Simulation summary

Au2Sn3 in R-3c, (10-11) surface, 5.9 Å film
functional: HSE
density of states within about 0.2 eV of the Fermi energy: 0.394 states/eV per atom